r²SCAN on r²SCAN+rVV10 geometries run on SiO2 in a low-density amorphous state, one N2 molecule, at one supercell's bottleneck, with a closest N–O contact of 2.94 Å and its centre 2.89 Å from the nearest atom of the empty host (remark: not checked against measurements; the glass is a bond-switching model; the top is approximate, as no saddle converged) finished: permeation energy barrier ΔE_perm (top of the easiest pathway through the glass, with the free gas as zero) = 0.05 eV, migration energy E_m (deepest site to the peak of the lowest-barrier path across the glass) = 0.13 eV